PBEsol gives a (10-10) film of Nb2C (about 11 Å thick, with Ta for the outermost Nb) a density of states within about 0.2 eV of the Fermi level of 0.755 states/eV per atom. PW91 predicts that a (100) slab of Co₂Cu [I4/mmm] (3.8 Å film) has a density of states within about 0.2 eV of the Fermi level of 1.185 states/eV per atom, a spin polarisation near the Fermi level of -77.14 % and a largest spin moment on one atom of 1.898 μB. PBE predicts that a (112̄0) slab of CSi₃ [P3m1] (5.1 Å film) has a density of states within about 0.2 eV of the Fermi level of 0.485 states/eV per atom. LDA gives a (100) slab of ZrPtSi₂ [Pmn2₁] (6.1 Å film) a density of states within about 0.2 eV of the Fermi level of 0.507 states/eV per atom. optB88-vdW predicts that B27 TiSi has a density of states within about 0.2 eV of the Fermi level of 0.303 states/eV per atom. PW91 predicts that a (001) slab of PdCu₃As₂ [P4̄m2] (11.8 Å film) has a density of states within about 0.2 eV of the Fermi level of 0.451 states/eV per atom. PBEsol gives a (010) slab of NiP [Pbca] (10.3 Å film) a density of states within about 0.2 eV of the Fermi level of 0.488 states/eV per atom. LDA predicts that a (100) slab of Fe₂SeTe [Pmmn] (3.9 Å film) has a density of states within about 0.2 eV of the Fermi level of 1.014 states/eV per atom, a spin polarisation near the Fermi level of -31.42 % and a largest spin moment on one atom of 1.022 μB.